Computed values

Mn11Ta4O21 (P-3c1)
functional: r2SCAN+U
E_f: -2.5 eV/atom

tetragonal Al₄GaZn₄ (I4/mmm, #139)
functional: r2SCAN
E_f: 0.1 eV/atom

orthorhombic Ga₂Ni₃La₃ (Cmcm, #63)
functional: r2SCAN
E_f: -0.5 eV/atom

LaZn11Ga (C2/m)
functional: r2SCAN
E_f: -0.2 eV/atom

Ba8PtAu4 (R-3m)
functional: r2SCAN
E_f: -0.7 eV/atom

orthorhombic Fe₅V₃Ti₄ (Amm2, #38)
functional: r2SCAN
E_f: -0.1 eV/atom

tetragonal ZrBa₂Se₄ (I4/mmm, #139)
functional: r2SCAN+rVV10
E_f: -2.0 eV/atom

CaMg2AsN (P4/mmm)
functional: r2SCAN
E_f: -1.0 eV/atom

tetragonal PtCo₂Hf₂ (P4/mbm, #127)
functional: r2SCAN
E_f: -0.6 eV/atom

cubic Al₂Ni₆Nb₃ (Im3̄m, #229)
functional: r2SCAN
E_f: -0.4 eV/atom

monoclinic Mn₂CuO₅ (Cc, #9)
functional: r2SCAN+U
E_f: -1.5 eV/atom

cubic Al₂PtLi (Fm3̄m, #225)
functional: r2SCAN
E_f: -0.9 eV/atom

VFe3Ga (Cmcm)
functional: r2SCAN
E_f: -0.1 eV/atom

monoclinic In₂Au₇SrSi₂ (C2/m, #12)
functional: r2SCAN
E_f: -0.3 eV/atom

Cu2MgAlSe4 (I-42m)
functional: r2SCAN
E_f: -0.8 eV/atom

orthorhombic Ni₂SiAs (Pbca, #61)
functional: r2SCAN
E_f: -0.4 eV/atom

Ca6Ag2NS (P21/c)
functional: r2SCAN+rVV10
E_f: -0.8 eV/atom

rhombohedral PbCa₃I₈ (R3̄m, #166)
functional: r2SCAN+rVV10
E_f: -1.6 eV/atom

monoclinic K₃BAs₂ (C2/c, #15)
functional: r2SCAN+rVV10
E_f: -0.5 eV/atom

monoclinic TiSc₂Li₂S₆ (C2/m, #12)
functional: r2SCAN
E_f: -1.9 eV/atom

tetragonal Zr₂HfGe₂ (P4/mbm, #127)
functional: r2SCAN
E_f: -0.9 eV/atom

K3Tl2CaO6 (C2/m)
functional: r2SCAN
E_f: -1.5 eV/atom

orthorhombic Ga₃RhBa (Imma, #74)
functional: r2SCAN
E_f: -0.6 eV/atom

orthorhombic Rh₆V₅Si (Immm, #71)
functional: r2SCAN
E_f: -0.6 eV/atom

cubic RuV₂Ta (F4̄3m, #216)
functional: r2SCAN
E_f: -0.3 eV/atom

tetragonal Al₄Ba (I4/mmm, #139)
functional: r2SCAN
E_f: -0.3 eV/atom
observed: formation enthalpy -28 kcal/mol (298 K)

triclinic Al₂BaGeS₆ (P1, #1)
functional: r2SCAN
E_f: -1.3 eV/atom

monoclinic Pd₂Eu₃P₄ (C2/m, #12)
functional: r2SCAN
E_f: -1.2 eV/atom

K5EuTaP4 (Cc)
functional: r2SCAN+rVV10
E_f: -0.8 eV/atom

orthorhombic Pd₁₄NiMg (Amm2, #38)
functional: r2SCAN
E_f: -0.1 eV/atom

orthorhombic C₄H₈BrNO₂ (P2₁2₁2₁, #19)
functional: r2SCAN+rVV10
E_f: -0.5 eV/atom

La6BiSb3As2 (C2/m)
functional: r2SCAN+rVV10
E_f: -1.6 eV/atom